Formula, Symmetry, Case, Functional, Result
C1 Mg1 Ti2, R-3m, "neutral magnesium antisite on the titanium site, 28-atom simulation cell", mBEEF, DOS within ~0.4 eV of EF 0.537 states/eV per atom
Al1 Cu2 Pt1 Sc4, R-3m, -, PET-MAD-S 1.6 (machine-learned potential), Hill shear modulus 43.14 GPa; E_VRH 111.4 GPa; c11 150.7 GPa; c12 67.24 GPa; c13 49.61 GPa; c33 166.6 GPa
Cd1 S2 Se3 Zn4, R3m, -, Stillinger-Weber (force field), c44 32.43 GPa; Hill-averaged Poisson ratio 0.294; vL (polycrystal) 4.832 km s⁻¹; transverse acoustic velocity vT in polycrystalline form 2.610 km s⁻¹; elastic-constant Debye temperature TD 306.6 K
WMoGe2, P-6m2, "(11-20) surface, 6.3 Å film", DFT-HSE06, DOS within ~0.2 eV of EF 0.425 states/eV per atom